First-principles data

| Crystal | Space group | Case | Theory | Remark | Result |
|---|---|---|---|---|---|
| Hg3Zn2S5 | R3m | - | Stillinger-Weber (force field) | - | lowest zone-centre optic mode frequency (negative when imaginary) 34.22 1/cm |
| AlInLi2SSe3 | P1 | - | PET-OMAD-S (machine-learned potential) | - | lowest zone-centre optic mode frequency (negative when imaginary) 66.82 1/cm |
| Cd4SnSiO8 | P2/m | at 1.5 GPa | optB88-vdW | - | average volume per atom 12.2 Å³/atom |
| Ta5HfSi4 | P4/m | - | GGA-PBEsol | - | density of states within about 0.2 eV of the Fermi energy 0.504 states/eV per atom |
| V3SnC | Cmcm | - | PET-OMAD-S (machine-learned potential) | - | average volume per atom 13.3 Å³/atom |
| Pt2CoPdNi4Si4 | Pmm2 | - | PET-OMAD-S (machine-learned potential) | - | energy difference ΔE with respect to the I4mm ordered configuration -7.856 meV/atom |
| Cr7Te8 | C2/m | - | HSE06 hybrid DFT | - | magnetic moment per atom 1.73 μ_B/atom |
| AlNa2H5 | P4/mmm | (110)-plane biaxial strain: +3.6% | r2SCAN+rVV10 | - | average volume per atom 12.2 Å³/atom |
| Ni2MnSc2 | Immm | - | GGA-PBEsol | not the ground state | formation energy -0.31 eV atom⁻¹ |
| Fe9Al2Ge | P-3m1 | - | r2SCAN meta-GGA | - | average volume per atom 12.1 Å³/atom |
| Nb2HfSi2C5 | R3m | (0001)-plane biaxial strain: -4.5% | HSE06 hybrid DFT | - | theoretical energy gap 0.00 eV |
| Al3NiNb2 | R-3m | - | r2SCAN meta-GGA | - | cell length a 5.112 Å; cell parameter along the c axis 11.78 Å; density ρ 6.080 g cm⁻³; mean nearest-neighbour (NN) spacing 2.593 Å |